DFT results

RbHg2ScTe4 (space group I222, no. 23)
functional: sX-LDA
calculated energy band gap: 1.7 eV

BaYbCu2Se2F2 (space group P4mm, no. 99), at the lattice parameters of BaEuCu2Se2F2
functional: HSE06 hybrid DFT
remark: doubtful: the pseudopotential, basis or grid may have caused an error; 4f levels left out
calculated energy band gap: 2.3 eV